r²SCAN on HSE06 geometries run on β-Ga2O3, Zn dopant on a Ga site neighboring an Al dopant on a Ga site, charge +1, spin 1, on the Ga site with 4 O at a mean 1.84 Å and the Ga site with 6 O at a mean 2.00 Å, about C1 symmetry, nucleus: O with 3 Ga at 1.86 to 2.01 Å, 2.41 Å from the atom with the most spin finished: ¹⁷O quadrupole coupling constant = 1.36 MHz, N↑ − N↓ in the atom's Voronoi cell = 0.231 electrons
harmonic transition-state theory on r²SCAN+rVV10//rev-vdW-DF2 run on reaction Ru(dmpd)2* → Ru(dmpd)* + dmpd* on Ru(0001) precovered with 5.0 H per nm², 1.59 nm² cell, dmpd: 2,4-dimethylpentadienyl (remark: the same calculation in rev-vdW-DF2 missed its lab check on clean surfaces' barriers; the barrier may be far too high, as the path may not begin at the reactant's lowest pose; the search may have missed a lower arrangement of the layer; any barrier to entering the layer is left out; DFT didn't follow the whole path; the saddle is mainly another motion than the bond's breaking; may be too fast, as any rise to the separated fragments isn't counted) finished: log₁₀ of the reaction probability per gas-surface collision at 300 °C, without blocking by the layer = 0.0
HISS run on Si dangling bond (backed by two N and one O) with added O near the interface of Si4O5N2 on Si(001), a-Si4O5N2 side of interface 1, d = 4.1 Å (remark: one site in one model; the site was built around H, so may be tight; a lower structure may be missing; the passivant also bonds to other atoms; its rebonding leaves an atom further out short of a bond; not checked against measurements) finished: O binding energy at fixed charge state q = +1 (free-atom reference, positive = bound) = 6.81 eV, O binding energy at fixed charge state q = 0 (free-atom reference, positive = bound) = 6.53 eV, O binding energy at fixed charge state q = -1 (free-atom reference, positive = bound) = 6.91 eV, binding energy relative to an isolated O atom with the Fermi level at the Si valence band maximum (positive = bound) = 6.81 eV, Eb vs. free O atom (EF at Si midgap, positive if bound) = 6.53 eV, binding energy Eb with respect to a free O atom (EF at the Si CBM, Eb > 0 if bound) = 6.64 eV
DFT-HSE06 run on tetragonal rutile SnO2, In dopant on a Sn site neighboring a F dopant on an O site, charge +1, spin 1/2, about Cs symmetry, nucleus: Sn with 5 O at 2.00 to 2.06 Å and 1 F at 2.17 Å, 3.91 Å from the atom with the most spin (remark: the isotropic part lacks core polarization) finished: smallest-magnitude principal value of the ¹¹⁹Sn hyperfine tensor = 10.2 MHz, ¹¹⁹Sn hyperfine A-tensor eigenvalue with the second-largest absolute value = 11.1 MHz, largest-magnitude principal value of the ¹¹⁹Sn hyperfine tensor = 11.3 MHz
HSE06 ΔSCF on r²SCAN geometries run on 4H-SiC, C self-interstitial neighboring a Ti dopant on a Si site, 4H polytype, charge +2, on the Si site with 4 C at 1.88 to 1.89 Å and the C site with 4 Si at 1.89 Å, atom: Ti with 6 C at 1.98 to 2.80 Å and 3 Si at 2.62 to 2.64 Å, part of the defect (remark: such values missed their lab check, which had only other elements) finished: Ti 2p binding energy minus that of titanium substituting for silicon in charge state 0 = 0.69 eV
HISS run on cubic Sc2O3 [Ia-3], Zr on Sc's site, on the Sc site with 6 O neighbours at a mean 2.12 Å, net spin 0 μB at charge +1 and 1 μB at charge 0 (remark: one charge is never the lowest (negative U)) finished: mass-weighted atomic displacement between the relaxed +1 and 0 charge states = 2.41 amu^½ Å, ΔR_max between charge states +1 and 0 = 0.17 Å
G0W0@ωB97X-D3(BJ)//ωB97X-D3(BJ) run on gaseous Ru(dmae)2, name: bis(2-dimethylaminoethoxo)ruthenium (remark: not checked against measurements; a ground state's spin is unsure) finished: binding energy of occupied level 31, counted from the highest, with levels of like energy grouped = 23.4 eV, binding energy of occupied level 32, counted from the highest, with levels of like energy grouped = 28.3 eV, binding energy of occupied level 33, counted from the highest, with levels of like energy grouped = 29.2 eV
r²SCAN molecular dynamics run on HfO2, Hf PKA, monoclinic (baddeleyite), β = 99° with a < b < c, 7-coordinated by O, N = 192, T = 0 K, recoil direction d = [0.39 -0.19 -1], 57° from the direction to a bonded neighbour, 1.2 Å miss distance from the O atom 3.5 Å ahead (remark: not checked against measurements) finished: stored energy E_stored of the relaxed displacement damage from a primary knock-on atom of 42.8 eV = 2.84 eV, stored energy E_stored of the relaxed displacement damage from a primary knock-on atom of 46.9 eV = 13.89 eV, stored energy E_stored of the relaxed displacement damage from a primary knock-on atom of 51.4 eV = 10.61 eV